Compound; Space group; System; Method; Result
Cu2Ag5; C2/m, #12; -; hybrid DFT (HSE06); D(E) averaged from about 0.2 eV below to about 0.2 eV above E_F 0.229 states/eV per atom
Cd4ZnS5; Cm; Ag substituting for Cd (site 4 of 4), 1 in 12; hybrid DFT (HSE06); "computed largest gap near E_F 1.901 eV; computed energy of the lowest unoccupied state relative to the highest occupied state 0.000 eV"